Calculated properties

Formula, Symmetry, Functional, Remark, Energy of mixing from CaLa2CSn and SrLa2CSn in the P4/mmm structure [meV/atom]
SrCaLa₄C₂Sn₂, "I4/mmm, no. 139", BEEF-vdW, doubtful: it includes the strain energy of another functional's geometry, 2.418